Computed values

* Ag3 Co5 in Cmmm, orthorhombic: vdW-DF-C09 net magnetization 1.04 μB per atom
* Co4 Fe3, (001)-oriented film, thickness ≈ 10 Å, indexed as {100} in the underlying cubic cell, Pd substituted for the outermost Co: r²SCAN net magnetization 1.92 μB per atom
* Au1 Bi2 Sr1, (100)-oriented film, thickness t ≈ 7 Å (ordered-cell indices), Eu substitution at the outermost Sr sites: r²SCAN net magnetization 1.16 μB per atom
* Al1 Cr1, (110)-oriented film, ~11 Å thick: DFT-LDA (remark: doubtful) net magnetization 0.21 μB per atom
* Br4 Cr1 Li1 in P2/m, monoclinic: HISS net magnetization 0.50 μB per atom
* Sc6MnAs2, (10-10) film, about 12 Å thick (on the ordered crystal's own axes), with Ti for the outermost Sc: GGA-PBEsol net magnetization 0.09 μB per atom
* Al1 Co2 Cu2 in I4/mmm, tetragonal: r²SCAN net magnetization 0.56 μB per atom
* F6 Rh1 Sr1 in R-3m, rhombohedral: HSE net magnetization 0.12 μB per atom
* Al1 Ni2 Pt3 in Cmmm, orthorhombic, (0 1 0) surface, 17.4 Å thick film: HSE (remark: doubtful: the cells may be in different spin or electronic states, so their differences needn't come from the stated change) net magnetization 0.45 μB per atom
* Cu4 Ni1, (110)-oriented film, thickness ≈ 8 Å, indexed as {210} in the underlying cubic cell, Co substituted for the outermost Cu: r²SCAN net magnetization 0.51 μB per atom
* MoWFe4Pt6 in I4/mmm: TM net magnetization 1.14 μB per atom
* Ge4 Mn1 Ni4 Si2 in I-42m, tetragonal: r²SCAN net magnetization 0.40 μB per atom
* Co6 V7, (10-11)-oriented film, ~8 Å thick, outermost Co replaced by Ni: GGA-PBEsol (remark: doubtful: the cells may differ in a second way, such as a distortion that only some of them made, so their differences needn't come from the stated change) net magnetization 0.24 μB per atom
* As1 Np1 Te1 in P4/nmm, tetragonal, (1 0 0) surface, 4.1 Å thick film: r²SCAN net magnetization 1.29 μB per atom
* HfTa2Mn3, (110) film, about 9 Å thick, with Fe for the outermost Mn: r²SCAN net magnetization 0.32 μB per atom
* Ir1 Ni1 O4, (010)-oriented film, ~12 Å slab cut parallel to {110} of the tetragonal parent structure, with C occupying the outermost O sites: HSE net magnetization 0.24 μB per atom
* Fe2 Ge3 Mn3 in Fmmm, orthorhombic: TM net magnetization 0.39 μB per atom
* Co1 Rh2, (0001)-oriented film, thickness ≈ 13 Å, indexed as {111} in the underlying cubic cell, Ag substituted for the outermost Rh: GGA-PBEsol (remark: doubtful) net magnetization 0.80 μB per atom
* Ba1 Ge2 Mn2 in I4/mmm, tetragonal, (1 0 0) surface, 8.1 Å thick film: SOGGA net magnetization 0.86 μB per atom
* Ba1 Co1 Ni1 P2, (100)-oriented film, ~8 Å thick, outermost Ba replaced by Eu: GGA-PBEsol net magnetization 0.71 μB per atom
* Ca4FeO5 in I4/m, (001) surface, 9.4 Å film: r²SCAN net magnetization 0.40 μB per atom
* Ca6 Co1 Mn2 Ni1 O12 in R32, rhombohedral: GGA-PBEsol (remark: not the ground state) net magnetization 0.50 μB per atom
* D019 Fe3Ge, (10-10) surface, 13.1 Å thick film: r²SCAN net magnetization 1.81 μB per atom
* Al2 Cu4 Ti3 in P-3m1, trigonal, (11-20) surface, 6.4 Å thick film: GGA-PBEsol net magnetization 0.18 μB per atom